DFT results

crystal; symmetry; system; theory; remark; result
trigonal C4 Hf1 Si2 W1; P3m1; -; r2SCAN meta-GGA; -; "reflectivity at 589 nm 34.33 %; refractive index at 589 nm 2.983; k at 589 nm 1.518; refractive index at 193 nm 2.891; k at 193 nm 1.890"
NiCdF6; R-3; Zn substituting for Cd, 1 in 4; r2SCAN meta-GGA; doubtful: two programs disagree under PBEsol; "reflectivity at 589 nm 21.89 %; refractive index at 589 nm 2.735; k at 589 nm 0.239"
AlB2-type YB2; -; tantalum atom occupying an yttrium lattice site, 1 in 8; WC; -; "reflectivity at 589 nm 35.59 %; refractive index at 589 nm 2.912; k at 589 nm 1.668; refractive index at 193 nm 2.373; k at 193 nm 1.635"
monoclinic Ba2 S5 Sn1 Sr2; Cm; -; SCAN; doubtful; "reflectivity at 589 nm 21.84 %; k at 589 nm 1.192"
HfZr2Pt3Al3; Amm2; -; r2SCAN meta-GGA; doubtful: the cells may differ in a second way, such as a distortion that only some of them made, so their differences needn't come from the stated change; "reflectivity at 589 nm 53.37 %; refractive index at 589 nm 3.423; k at 589 nm 3.131; refractive index at 193 nm 1.884; k at 193 nm 2.164"
cubic C; Fd-3m; nickel substitutional, 1 in 54; mBJ; -; "reflectivity at 589 nm 16.08 %; refractive index at 589 nm 2.339; k at 589 nm 0.005; refractive index at 193 nm 2.557; k at 193 nm 0.116"
monoclinic Ag2 Cd1 Se1 Sn1 Te3; Cm; -; DFT-LDA; -; "reflectivity at 589 nm 29.27 %; refractive index at 589 nm 3.127; k at 589 nm 0.807; refractive index at 193 nm 1.354; k at 193 nm 2.115"
tetragonal Cu1 Fe2 Ti2 Zr1; I4mm; -; DFT (PBEsol); -; "reflectivity at 589 nm 55.98 %; refractive index at 589 nm 3.636; k at 589 nm 3.398; refractive index at 193 nm 0.922; k at 193 nm 2.412"
orthorhombic ordered ZnSn0.5Ge0.5N2; Pmn2_1; -; PBE0; -; "reflectivity at 589 nm 16.13 %; refractive index at 589 nm 2.342; k at 589 nm 0.000; refractive index at 193 nm 2.625; k at 193 nm 0.599"
rhombohedral Cs1 F6 Tc1; R-3m; -; DFT (PBEsol); -; "reflectivity at 589 nm 8.054 %; refractive index at 589 nm 1.792; k at 589 nm 0.001; refractive index at 193 nm 1.544; k at 193 nm 0.014"
monoclinic Se4 Te1 Zr1; P2/m; scandium atom occupying a zirconium lattice site, 1 in 4; r²SCAN+D3(BJ); -; "reflectivity at 589 nm 44.14 %; refractive index at 589 nm 3.795; k at 589 nm 2.045; refractive index at 193 nm 0.999; k at 193 nm 1.668"
orthorhombic B4 Mo1 Nb1 Ta2; Amm2; -; r2SCAN meta-GGA; -; "reflectivity at 589 nm 54.79 %; refractive index at 589 nm 3.109; refractive index at 193 nm 2.195"
orthorhombic Al1 N1 O1 Zn1; Pca2_1; -; HSE06+BSE; -; "reflectivity at 589 nm 12.89 %; refractive index at 589 nm 2.120"
orthorhombic Ge1 Ni3 Pt2 Si3; Amm2; -; r2SCAN meta-GGA; -; "reflectivity at 589 nm 56.42 %; refractive index at 589 nm 3.045; k at 589 nm 3.404; refractive index at 193 nm 1.897; k at 193 nm 2.287"
orthorhombic Cu2 O3 Sr1; Pmmn; -; DFT (PBEsol); -; "reflectivity at 589 nm 20.26 %; refractive index at 589 nm 1.500; k at 589 nm 1.129; refractive index at 193 nm 1.475; k at 193 nm 0.923"
tetragonal Ag1 Ca2 Cu3 P4; P-4m2; antimony atom occupying a phosphorus lattice site (site 3 of 3), 25% Sb; DFT (PBEsol); -; "reflectivity at 589 nm 42.99 %; k at 589 nm 2.207; refractive index at 193 nm 1.470; k at 193 nm 1.921"
orthorhombic Nb5 Ru1; Cmmm; -; DFT-LDA; -; "reflectivity at 589 nm 69.14 %; refractive index at 589 nm 3.054; k at 589 nm 4.811; refractive index at 193 nm 0.914; k at 193 nm 2.882"
cubic Laves phase ZrMo2; -; -; DFT-LDA; -; "reflectivity at 589 nm 66.95 %; refractive index at 589 nm 4.228; k at 589 nm 4.883; refractive index at 193 nm 0.914; k at 193 nm 2.761"
rhombohedral ordered Ta1.5Nb1.5Pt; R32; -; MS2; -; "reflectivity at 589 nm 63.29 %; refractive index at 589 nm 4.154; k at 589 nm 4.325; refractive index at 193 nm 2.037; k at 193 nm 2.722"
orthorhombic O3 Sr1 Zr1; Pmc2_1; -; HSE06+BSE; -; "reflectivity at 589 nm 13.98 %; refractive index at 589 nm 2.194"
SrRu2O6; P-31m; Al substituting for O, 5.56% Al; DFT (PBEsol); -; "reflectivity at 589 nm 9.504 %; refractive index at 589 nm 1.797; k at 589 nm 0.346; refractive index at 193 nm 2.217; k at 193 nm 1.464"
monoclinic Al5 In1; P2/m; -; r2SCAN meta-GGA; -; "reflectivity at 589 nm 91.39 %; refractive index at 589 nm 1.262; k at 589 nm 7.314; refractive index at 193 nm 0.108; k at 193 nm 2.266"
tetragonal O2 Sc2 Sn1; I4/mmm; -; r2SCAN meta-GGA; -; "reflectivity at 589 nm 23.02 %; refractive index at 589 nm 1.982; k at 589 nm 1.186; refractive index at 193 nm 1.400; k at 193 nm 1.305"
monoclinic Au1 Pd3 W1; Cm; -; DFT (PBEsol); -; "reflectivity at 589 nm 64.51 %; refractive index at 589 nm 5.282; k at 589 nm 4.479; refractive index at 193 nm 1.169; k at 193 nm 1.837"